Simulation summary

According to RPBE on r2SCAN geometries, palladium diffusion by exchange with a vacancy in IrAl (Pm-3m, no. 221) (substitutional on the Ir site, paired with V_Ir) (remark: not checked against measurements) has a solute–vacancy binding enthalpy at 0 K (positive when the pair is bound) of -0.04 eV.

According to HSE06 on r2SCAN+rVV10 geometries, Ti-alloyed polar Pca2₁ Hf₀.₇₅Zr₀.₂₅O₂ with Ti on 6.25% of cation sites (all stresses relaxed to zero, one SQS model Hf₂₃Zr₇Ti₂O₆₄, homogeneous (not domain-wall) switching with polar and spacer layers swapped) (remark: not checked against measurements; may be too low, as this method's own top may lie elsewhere; another path to the same state is lower) has a ferroelectric switching barrier of 26.4 meV per formula unit.

According to HSE06 ΔSCF on r2SCAN geometries, a metal with a share of the trapped electrons at an O vacancy (charge 0) in amorphous indium-gallium oxide (2:1 In:Ga) (remark: not checked against measurements; a learned potential made the glass; some sites may ionize in a larger cell; some sites aren't minima in HSE06; some sites include a lasting rearrangement of the glass) has a site-averaged In 3d CLS (40 In sites, site BE minus mean In BE in the defect-free film) of -0.39 eV, an In 3d BE shift vs. the defect-free film's In mean (lowest of 40 In sites) of -0.94 eV, a highest indium 3d binding-energy shift among the 40 sites occupied by indium, with that element's mean in the defect-free film taken as zero of 0.03 eV, a 1σ spread of the In 3d core-level binding-energy shift over 40 sites where that atom is In of 0.27 eV, an In 3d core-level shift (CLS) averaged over the 5 sites with 3 O as bonded neighbours and referenced to the mean In binding energy in the defect-free film of -0.29 eV and an In 3d core-level shift (CLS) averaged over the 16 sites with 4 O as bonded neighbours and referenced to the mean In binding energy in the defect-free film of -0.41 eV.

According to RPBE+D4, substitutional P on an Ni site at the coincidence interface between Pnma NiSi(010) and bilayer graphene (one solute per 1.13 nm² of interface, 4:21 surface-cell match, rotation angle 12.6°, graphene under 2.4% and 1% in-plane strain) (remark: not checked against measurements; an idealized interface, with no sites tried inside the graphene) has an energy change on moving the solute from a substitutional site in bulk NiSi to the most stable segregation site of -2.87 eV.

According to r2SCAN+rVV10, a 3-atom Sb cluster on monolayer MoSe2 (lowest heaped or upright form) has a minimum Sb-Sb interatomic distance in the cluster of 2.64 Å, a shortest interatomic distance to Se in the surface of 2.69 Å, a Q_Bader of the cluster of 0.13 e, a net Hirshfeld spin moment of the cluster of 0.6 Bohr magnetons and an adhesion energy from a single-point free-cluster reference at the supported geometry (positive if bound) of 0.73 eV.

At the DFT-PBEsol level, GaSb (F-43m) (in biaxial tension in (111), equal strains in the plane, free along its normal) shows an average in-plane true stress at 0.8% biaxial strain of 0.91 GPa, an average in-plane true stress at 2% biaxial strain of 2.15 GPa, an average in-plane true stress at 4% biaxial strain of 3.92 GPa, an average in-plane true stress at 6% biaxial strain of 5.33 GPa, an average in-plane true stress at 8% biaxial strain of 6.46 GPa and an average in-plane true stress at 10% biaxial strain of 7.37 GPa.

At the B3LYP-D4/C-PCM level, the first intermediate (INT1) of the ScCl₂(H₂O)-NHSc(OH)₂(H₂O) + HF₂⁻ reaction in water (Sc–N bond cleavage, cluster model of ScN) (3 further explicit waters, etchant at 1 mol/L, a path on which the metal first binds the new group; at this point: with the bond whole and a new group other than water on the metal) shows a Sc–N(leaving group) distance of 2.212 Å, an interatomic distance between Sc and F in the new bond of 1.938 Å and an angle subtended at the central atom by the added group and the leaving group of 95 deg.

According to PBE0-D3(BJ)/SMD//B3LYP-D4, the aqueous cleavage of the Si-N bond of Si(NH2)3-N(SiH3)2 (a cluster model of silicon nitride) by HF with H3PO4 (3 further explicit waters, etchant at 1 mol/L, its parts already together, associative path) (remark: this method missed its lab check) has a Gibbs energy of the eighth transition state relative to the separated reactants (Si-F forms, 25 °C) of -44.4 kJ/mol, a Gibbs energy of the eighth intermediate relative to the separated reactants (adduct, 25 °C) of -129.8 kJ/mol, a Gibbs energy of the ninth transition state relative to the separated reactants (H transfer, 25 °C) of -80.2 kJ/mol, a Gibbs energy of the ninth intermediate relative to the separated reactants (adduct, 25 °C) of -83.9 kJ/mol and a Gibbs energy of the tenth transition state relative to the separated reactants (Si-N breaks, 25 °C) of -66.6 kJ/mol.

According to DFT (r2SCAN), a Ga atom (with a share of the trapped electrons; neighbours O at 1.87, 1.89 and 1.94 Å; nearest metal Ga at 2.40 Å; 1.61 Å from the defect) at an O vacancy (charge 0; the missing O was bonded to 2 Ga and 1 Zn; nearest metals Ga at 1.6 Å, Ga at 1.7 Å, Zn at 2.6 Å, Ga at 3.0 Å and Ga at 3.3 Å) in amorphous gallium-zinc oxide (5:1 Ga:Zn) (remark: not checked against measurements; a learned potential made the glass; with the core hole its sign may differ) has an initial-state contribution to the Ga 1s binding energy shift from the average over Ga atoms in the defect-free film of 0.11 eV and a change in the atom's initial-state Ga 1s binding energy on introducing the defect of -0.03 eV.

According to HSE06 (relaxed in HSE06), amorphous indium germanium oxide (In:Ge = 5:1 in atomic ratio) with interstitial hydrogen (155-atom cell, configuration 1, Fermi energy at the conduction band edge, ½H₂ reference) (remark: a learned potential made the glass; the activation energy is too high, to judge by measurements on In-Ga-Zn oxides) has an E_f + Em (lowest formation energy, long-range migration barrier), q = +1 of -0.15 eV.

According to DFT (r2SCAN), O bound to the Mo vacancy in molybdenum hemicarbide (Mo₂C) (Pbcn, no. 60) (O coordinated by 5 Mo and 2 C, vacancy formation energy included, O referenced to O₂ gas and removed Mo to elemental Mo) (remark: not checked against measurements; a lower form may have been missed) has a solution energy E_sol excluding zero-point energy of 0.87 eV and a zero-point-corrected energy of solution ΔE_sol of 0.90 eV.

At the LC-ωPBE-D3(BJ)/SMD//B3LYP-D4 level, reaction of aqueous HF with the B(NH₂)₂–NHB(NH₂)₂ cluster (BN model) breaking the B–N bond (associative attack at 1 molar etchant, with 3 more water molecules included explicitly) (remark: this method missed its lab check; the change with temperature is unreliable; probably overstates the barrier, as another protonated group would leave first) shows a decadic logarithm of the Eyring–Polanyi rate per bond in s⁻¹ at 80 °C with etchant at 1 mol dm⁻³ of 5.9.

According to DFT (r2SCAN), an added Si atom in ZrB2 (P6/mmm) (having taken the site of one B, which it pushed off) has a Si magnetic moment of 0 Bohr magnetons, a relaxation volume ΔV_rel of 21.4 Å3, a shortest silicon-boron distance of 2.02 Å and a shortest silicon-zirconium distance of 2.62 Å.

At the ωB97M-V/C-PCM//B3LYP-D4 level, the aqueous cleavage of the Si-Si bond of Si(SiH3)(OH)2-SiH3 (a cluster model of silicon) by F⁻ (1 further explicit water, etchant at 1 mol/L, associative path) (remark: this method missed its lab check; with so few waters the separated reactants lie too high, so the etchant seems too reactive) shows a Gibbs energy ΔG of the post-reactive complex relative to the reactants at infinite separation (25 °C) of -109.3 kJ mol⁻¹.

At the r2SCAN+rVV10 level, the reaction Ge-Se + HCl → Ge-Cl + H-Se of one molecule with one Ge-Se bond in GeSe₂ in non-crystalline form (for cleavage of one 2.44 Å bond selected for a low transition-state energy, where the attacked Ge has 2 Se neighbors and the departing Se has 2 Ge neighbors, with an Ge–Se–Ge angle of 94°) (remark: not checked against measurements; a learned potential made the glass) shows an energy of the pre-reaction complex relative to the gas-phase molecule and the bare glass of -0.15 eV.

According to rev-vdW-DF2, adsorbed Ti(C₆H₆)₂ on the Si-terminated (111) surface of C54-phase TiSi₂ at a preadsorbed Si coverage of 8.8 atoms nm⁻² (1.82 nm² of surface per periodic cell) (remark: the search may have missed a lower arrangement of the layer) has a q_Bader(ads) of 0.66 e, a work function change upon adsorption, ΔΦ of -1.41 eV and a highest harmonic vibrational frequency of the adsorbate of 3127 cm⁻¹.